First-principles data

Compound & Space group & System & Method & Remark & Result \\
\hline
cubic SmIr3B & Pm-3m, no. 221 & (001)-plane biaxial strain: +1.5% & PET-OMat-S (machine-learned potential) & - & energy difference ΔE with respect to the unstrained lattice 8.580 meV/atom; mean biaxial stress (tension positive) 5.760 GPa \\
half-Heusler YNiBi & F-43m, no. 216 & (001)-plane biaxial strain: +2% & WC & - & energy difference ΔE with respect to the unstrained lattice 10.54 meV/atom; mean biaxial stress (tension positive) 3.789 GPa \\
trigonal Ru2AgCu5 & P3m1, no. 156 & uniaxially strained by -1.5% along [0001] & PET-OMat-S (machine-learned potential) & - & energy difference ΔE with respect to the unstrained lattice 1.999 meV/atom; uniaxial stress σ (positive in tension) -3.225 GPa \\
monoclinic Lu2Cr2C3 & C2/m, no. 12 & (100)-plane biaxial strain: -0.8% & DFT-PBEsol & - & energy difference ΔE with respect to the unstrained lattice 1.188 meV/atom; mean biaxial stress (tension positive) -1.971 GPa \\
orthorhombic Zr3Nb3Ir2 & Pmm2, no. 25 & +2.25% shear deformation between [100] and [001] & CHGNet 0.3.0 (machine-learned potential) & - & energy difference ΔE with respect to the unstrained lattice 0.992 meV/atom; shear stress 0.761 GPa \\
orthorhombic In3Al2Sb2As3 & Imm2, no. 44 & (010)-plane biaxial strain: +2% & DFT-r2SCAN & - & energy difference ΔE with respect to the unstrained lattice 7.970 meV/atom; mean biaxial stress (tension positive) 2.206 GPa \\
cubic HfRu3C & Pm-3m, no. 221 & (110)-plane biaxial strain: +0.8% & SevenNet-l3i5 (machine-learned potential) & - & energy difference ΔE with respect to the unstrained lattice 1.729 meV/atom; mean biaxial stress (tension positive) 2.539 GPa \\
tetragonal Hg2PoTe & P4/mmm, no. 123 & [110] axis strained by +3%, remaining dimensions unchanged & DFT-r2SCAN & doubtful & energy difference ΔE with respect to the unstrained lattice 6.411 meV/atom \\
karrooite (MgTi2O5) & - & +3.6% shear deformation between [010] and [100] & SevenNet-0 (machine-learned potential) & - & energy difference ΔE with respect to the unstrained lattice 2.290 meV/atom; shear stress 1.744 GPa \\
rhombohedral As2S2Se & R-3m, no. 166 & (0001)-plane biaxial strain: +1.5%, cell clamped out of plane & PET-MAD-S 1.6+D3(BJ) (machine-learned potential) & - & energy difference ΔE with respect to the unstrained lattice 4.051 meV/atom; mean biaxial stress (tension positive) 1.972 GPa \\
Co2Pd3Fe & Pmm2 & -0.5% uniaxial strain along [001] & EAM (force field) & - & energy difference ΔE with respect to the unstrained lattice 0.144 meV/atom; uniaxial stress σ (positive in tension) -0.706 GPa \\
hexagonal Mn5Si3 & P6_3/mcm, no. 193 & (0001)-plane biaxial strain: +1%, cell clamped out of plane & PET-MAD-S 1.6 (machine-learned potential) & - & energy difference ΔE with respect to the unstrained lattice 4.182 meV/atom; mean biaxial stress (tension positive) 6.017 GPa \\
trigonal Zn2Hg2SSe3 & P3m1, no. 156 & (0001)-plane biaxial strain: +2.4% & DFT-PBEsol & - & energy difference ΔE with respect to the unstrained lattice 7.796 meV/atom; mean biaxial stress (tension positive) 2.234 GPa \\
monoclinic MgPbSn2Se4 & P2/m, no. 10 & +3.6% shear deformation between [100] and [010] & DFT (LDA) & - & energy difference ΔE with respect to the unstrained lattice 3.144 meV/atom; shear stress 1.107 GPa \\
TlSe-type InGaTe2 & - & uniaxially strained by +1% along [100] & MACE-MPA-0 (machine-learned potential) & - & energy difference ΔE with respect to the unstrained lattice 0.219 meV/atom; uniaxial stress σ (positive in tension) 0.220 GPa \\
trigonal WInO4 & P-3m1, no. 164 & (10-10)-plane biaxial strain: -3%, cell clamped out of plane & DFT-r2SCAN & - & energy difference ΔE with respect to the unstrained lattice 11.11 meV/atom; mean biaxial stress (tension positive) -3.090 GPa \\
monoclinic InGa3AlSb5 & Cm, no. 8 & uniaxially strained by +1.5% along [1-100] & DFT-PBEsol & - & energy difference ΔE with respect to the unstrained lattice 1.407 meV/atom; uniaxial stress σ (positive in tension) 1.035 GPa \\
Sr4Te3 & R-3m & -1.6% uniaxial strain along [1-100] & DFT (LDA) & doubtful: this method may have relaxed the cell to another structure than the given one & energy difference ΔE with respect to the unstrained lattice -3.451 meV/atom; uniaxial stress σ (positive in tension) -0.135 GPa \\
trigonal SbS & P-3m1, no. 164 & (0001)-plane biaxial strain: +1% & rVV10 & - & energy difference ΔE with respect to the unstrained lattice 1.435 meV/atom; mean biaxial stress (tension positive) 0.864 GPa \\
Mn3N & P6322 & +1.6% biaxial strain in the (10-10) plane & SevenNet-l3i5 (machine-learned potential) & - & energy difference ΔE with respect to the unstrained lattice 5.057 meV/atom; mean biaxial stress (tension positive) 4.766 GPa \\
tetragonal WRu3CoSi5 & P4mm, no. 99 & (001)-plane biaxial strain: +2.4% & PET-OMat-S (machine-learned potential) & - & energy difference ΔE with respect to the unstrained lattice 17.92 meV/atom; mean biaxial stress (tension positive) 9.258 GPa \\
cubic BN & F-43m, no. 216 & (111)-plane biaxial strain: -2% & GFN1-xTB (tight binding) & - & energy difference ΔE with respect to the unstrained lattice 16.19 meV/atom; mean biaxial stress (tension positive) -22.95 GPa \\
tetragonal CaTiIrAl & P4/nmm, no. 129 & (110)-plane biaxial strain: -1.5%, cell clamped out of plane & SCAN+rVV10 & - & energy difference ΔE with respect to the unstrained lattice 7.590 meV/atom; mean biaxial stress (tension positive) -4.563 GPa \\
CrRh3 & Pm-3m & +1% biaxial strain in the (001) plane & MACE-MPA-0 (machine-learned potential) & - & energy difference ΔE with respect to the unstrained lattice 3.842 meV/atom; mean biaxial stress (tension positive) 4.342 GPa \\
cubic Cs2PoI6 & Fm-3m, no. 225 & (110)-plane biaxial strain: +1.5% & DFT-PBEsol & - & energy difference ΔE with respect to the unstrained lattice 1.338 meV/atom; mean biaxial stress (tension positive) 0.284 GPa \\
hexagonal CrIr3 & P6_3/mmc, no. 194 & uniaxially strained by +2.25% along [0001] & DFT (LDA) & doubtful & energy difference ΔE with respect to the unstrained lattice 12.49 meV/atom; uniaxial stress σ (positive in tension) 13.54 GPa \\
monoclinic C3H9ClSi & P2_1/m, no. 11 & (100)-plane biaxial strain: +1% & rVV10 & - & energy difference ΔE with respect to the unstrained lattice 0.126 meV/atom; mean biaxial stress (tension positive) 0.183 GPa \\
W2MoCo2Ni7 & C2/m & -1.5% biaxial strain in the (010) plane & EAM (force field) & - & energy difference ΔE with respect to the unstrained lattice 5.916 meV/atom; mean biaxial stress (tension positive) -5.352 GPa \\
tetragonal Cd5SeTe4 & I-4, no. 82 & +4.5% shear deformation between [110] and [001] & bond-order (force field) & - & energy difference ΔE with respect to the unstrained lattice 4.373 meV/atom; shear stress 0.958 GPa \\
tetragonal CuAuInAlTe4 & I-4, no. 82 & (110)-plane biaxial strain: +0.8% & PET-OMAD-S (machine-learned potential) & - & energy difference ΔE with respect to the unstrained lattice 1.013 meV/atom; mean biaxial stress (tension positive) 0.665 GPa \\
cubic Mg4SiGeO8 & F-43m, no. 216 & (001)-plane biaxial strain: -1.5% & DFT-PBEsol & - & energy difference ΔE with respect to the unstrained lattice 4.992 meV/atom; mean biaxial stress (tension positive) -5.295 GPa \\
tetragonal PbO & - & uniaxially strained by +2% along [110] & rVV10 & - & energy difference ΔE with respect to the unstrained lattice 2.628 meV/atom; uniaxial stress σ (positive in tension) 2.026 GPa \\